KH(100) [Fm-3m]/LaCuO2(01-12) [R-3m] by r2SCAN+rVV10 -> work of separation W_sep 0.564 J/m^2, smallest cross-interface atomic separation 2.64 angstrom, interface dipole -1.19 eV
CoTa3 in P4/mmm by r²SCAN -> ρ 15.31 g/cm3, energy relative to the most stable decomposition products 79 meV/atom, E_coh 7.21 eV per atom, total density of states (TDOS) at E_F 0.68 per eV per atom
bilayer Nb3WSe8 by r2SCAN+rVV10 -> interfacial normal stiffness 76.9 GPa/nm, shear stiffness K_s 19.4 GPa/nm, vertical gap between the layers' outermost atomic centres 3.07 angstrom
Mo(110) coating on rock salt-type TaN(110) by r2SCAN+rVV10 -> separation between the metal and substrate slabs 1.99 angstrom
AuIn2(111)–ML MoTe2 interface by r2SCAN+rVV10 with HSE06 band edges (remark: this method failed a lab check: a barrier's change between two contacts, against spectra) -> n-SBH 0.539 eV, p-SBH 0.837 eV
TiH2(101) [I4/mmm]/AlP(110) [F-43m] by r2SCAN+rVV10 (remark: this method failed a lab check: work of separation) -> work of separation W_sep 1.29 J/m^2
P42/mnm IrO2(100) on Pnma CaTiO3(001) by r2SCAN+rVV10 with HSE06 band edges (remark: this method failed a lab check: a barrier's change between two metals on one substrate) -> n-SBH 1.11 eV, p-SBH 2.82 eV
BiOCl(001) [P4/nmm]/GaAs(110) [F-43m] by r2SCAN+rVV10 -> work of separation W_sep 0.272 J/m^2, smallest cross-interface atomic separation 3.08 angstrom, interface dipole 0.0728 eV
Ga3TlO6 in Pna21 by derived from HSE06 and from an estimate of the branch point (r2SCAN+rVV10) -> shifted BPE referenced to the bottom of the conduction band 0.65 eV
In(101) [I4/mmm]/Xe(111) [Fm-3m] contact by r2SCAN+rVV10 with HSE06 band edges (remark: this method failed a lab check: a barrier's change between two metals on one substrate) -> n-SBH 2.77 eV, p-SBH 4.20 eV
MoTeS/HfSe2 heterobilayer by HSE06 with r2SCAN's spin-orbit shift -> calculated band gap of the bottom layer 1.13 eV, calculated band gap of the top layer 1.49 eV
LuNa3F6 in R3 by HSE06 -> calculated bandgap 8.63 eV
P63/mmc TiSe(10-10) on P4/mmm NbIr(101) by r2SCAN+rVV10 -> work of separation W_sep 2.29 J/m^2, smallest cross-interface atomic separation 2.44 angstrom, work function of the film minus that of the substrate -0.403 eV
BaZnF4(010) [Cmc21]/Zn2SnO4(010) [Imma] [spinel (110)] by r2SCAN+rVV10 -> work of separation W_sep 1.25 J/m^2, smallest cross-interface atomic separation 2.20 angstrom, interface dipole -1.58 eV
InxGa1−xAs (x = 0.5)/InxAl1−xAs (x = 0.3125) interface grown on In0.375Ga0.625As(001) by HSE06+SOC -> electron barrier from the first layer into the second layer 0.761 eV, hole barrier from the first layer into the second layer 0.382 eV, calculated band gap of the first layer 0.708 eV, calculated band gap of the second layer 1.85 eV
Pnma SrNbO3(010) on Fm-3m CaS(100) by r2SCAN+rVV10 -> smallest cross-interface atomic separation 2.51 angstrom, interface dipole -0.775 eV